Simulation summary

Calculations on Sc4Ru3Pt [No. 166] with r2SCAN yield a CIE L* of 73, a CIELAB a* of -2, a b* of 8 and a chroma C* of 8.
With r²SCAN+U+rVV10, we obtain for AgV2Br6 [P-31m] a CIE L* of 45, a CIELAB a* of -2, a b* of -4 and a chroma C* of 4.
With r2SCAN, we obtain for Mg6Zn2Ga [No. 71] a CIE L* of 93, a CIELAB a* of 0.00, a b* of 0.00 and a chroma C* of 0.00.
Calculations on NbMnRuSn [No. 216] with r2SCAN yield a CIE L* of 76, a CIELAB a* of 1, a b* of -2 and a chroma C* of 2.
With r2SCAN, we obtain for Ti6CoNi2 [No. 38] a CIE L* of 77, a CIELAB a* of 1, a b* of -2 and a chroma C* of 3.
Calculations on LaGeI [No. 164] with r²SCAN+rVV10 yield a CIE L* of 67, a CIELAB a* of 7, a b* of 10 and a chroma C* of 13.
With r2SCAN, we obtain for Y4Ni3Al16 [No. 123] a CIE L* of 80, a CIELAB a* of -1, a b* of -1 and a chroma C* of 2.
With r2SCAN, we obtain for Mg4In5Ga [No. 2] a CIE L* of 94, a CIELAB a* of 0.00, a b* of 0.00 and a chroma C* of 0.00.
With r2SCAN, we obtain for Sr2ZnSi3 [No. 69] a CIE L* of 63, a CIELAB a* of -1, a b* of -15 and a chroma C* of 15.
With r2SCAN, we obtain for Ca2Ru2Si2C [C2/m] a CIE L* of 71, a CIELAB a* of 2, a b* of -4 and a chroma C* of 4.
With r2SCAN, we obtain for CaP3 [No. 12] a CIE L* of 66, a CIELAB a* of 0.00, a b* of -4 and a chroma C* of 4.
With r2SCAN, we obtain for Sc12MoC7 [No. 148] a CIE L* of 70, a CIELAB a* of -1, a b* of 8 and a chroma C* of 8.
Calculations on La2Ni3IrGa4 [P-4m2] with r2SCAN yield a CIE L* of 81, a CIELAB a* of -3, a b* of 7 and a chroma C* of 7.
Calculations on LaNiGeSi [Cmcm] with r2SCAN yield a CIE L* of 74, a CIELAB a* of 1, a b* of 3 and a chroma C* of 3.
Calculations on Sr2ZnGa [No. 225] with r2SCAN yield a CIE L* of 82, a CIELAB a* of 0.00, a b* of -6 and a chroma C* of 6.
Calculations on Zr2AgAl3 [R-3m] with r2SCAN yield a CIE L* of 76, a CIELAB a* of 0.00, a b* of 1 and a chroma C* of 1.